{"compound": "freestanding (011)-oriented nonpolar Pbcn Hf0.5Zr0.5O2 thin film with a thickness of 8 cation layers", "system": "indexed on a 4.9 × 5.7 × 5.2 Å cell, Hf and Zr in alternate planes, with 2 H2O taken up on each face per 38 Å² cell", "method": "one-shot HSE06 on r²SCAN+rVV10 orbitals and geometries", "remark": "not checked against measurements; it may have no barrier to the lower form; sensitive to the arrangement of H; only metastable; the k-mesh can miss a band edge", "ionisation energy (face with the higher vacuum level) [eV]": 7.97, "ionisation energy (face with the lower vacuum level) [eV]": 7.85, "electron affinity (face with the higher vacuum level) [eV]": 1.54, "electron affinity (face with the lower vacuum level) [eV]": 1.42, "calculated band gap (counting any surface states) [eV]": 6.43}